Computed values

| crystal | symmetry | theory | remark | result |
|---|---|---|---|---|
| Fe5Ni4 | I4/mmm | r²SCAN | - | upper limit of the phonon spectrum 321 1/cm; DOS-weighted average phonon frequency ω_av 204 1/cm; equivalent Debye temperature for the first phonon frequency moment 391 K; largest gap in the vibrational density of states (VDOS) 0 1/cm; E_ZPE 37.9 meV atom⁻¹; constant-volume specific heat (Cv, 298 K) 0.401 J/(g K) |
| monoclinic BiKGeS4 | P2_1/c | r2SCAN+rVV10 | - | centroid of the K-projected phonon DOS 98 1/cm; centroid of the Bi-projected phonon DOS 71 1/cm; centroid of the Ge-projected phonon DOS 213 1/cm; centroid of the S-projected phonon DOS 221 1/cm |
| monoclinic Zn2HgSe3 | Cc | r2SCAN + SOC | The undoped crystal's own electrons and holes change the coefficient by 10 μV/K or more up to 10¹⁸ per cm³ at 900 K, and the second set's often at heavier doping and lower temperature too. Those values hang on the gap, and on giving electrons and holes the same relaxation time. r2SCAN usually makes a gap too narrow. HSE06 gives these bands a gap of 1.32 eV | thermopower of the undoped material at 600 K assuming DOS-proportional scattering -658 μV K⁻¹; thermopower of the undoped material at 900 K assuming DOS-proportional scattering -428 μV K⁻¹ |
| GdMoO4Cl | C2/m | r2SCAN and HSE06 | - | high-frequency relative permittivity 3.38; lattice contribution to the static dielectric constant 5.79; n 1.84; birefringence magnitude 0.103; reflectance in the transparent region below the gap 0.087; electronic polarizability 13.2 Å³ per formula unit |
| trigonal potassium aluminum molybdate (KAlMo2O8) | P-3m1 | r²SCAN | has imaginary modes | frequency of the most unstable phonon mode -23 1/cm; upper limit of the phonon spectrum 1028 1/cm |
| hexagonal W3Te2Se4 | P-6m2 | r2SCAN and r2SCAN+rVV10 | - | highest LO frequency of the IR-active modes 302 1/cm |
| monoclinic arsenic trioxide (As2O3) | P2_1 | r2SCAN and r2SCAN+rVV10 | - | largest component of the Pockels tensor 0.97 pm/V; max. electro-optic FOM (n³r) 7.32 pm/V; maximum electro-optic figure of merit n³r/ε (ε along the field) 0.93 pm/V |
| monoclinic Re2SbO6 | C2/c | HSE06 + SOC | - | Seebeck coefficient S of the undoped material in its most conductive direction at 300 K 2 μV K⁻¹; Seebeck coefficient S of the undoped material in its most conductive direction at 600 K 1 μV K⁻¹; Seebeck coefficient S of the undoped material in its most conductive direction at 900 K 3 μV K⁻¹; intrinsic Seebeck coefficient along the second most conductive axis at 300 K -11 μV K⁻¹; intrinsic Seebeck coefficient along the second most conductive axis at 600 K -16 μV K⁻¹; intrinsic Seebeck coefficient along the second most conductive axis at 900 K -15 μV K⁻¹ |